First-principles data

We ran r2SCAN on LiPd2F6 (P42nm) and found that its E_hull (compound itself excluded from the hull) is 30 meV per atom.